DFT results

KCsCl2 [R-3m], +1% (0001) biaxial strain, out-of-plane dimension fixed by PBEsol → energy difference ΔE with respect to the unstrained lattice 0.530 meV/atom, average in-plane normal stress (+ tensile, − compressive) 0.332 GPa
Ir3Te5Se [Cm], -0.8% biaxial strain in the (010) plane by PET-MAD-S 1.6 (machine-learned potential) → energy difference ΔE with respect to the unstrained lattice 1.728 meV/atom, average in-plane normal stress (+ tensile, − compressive) -1.454 GPa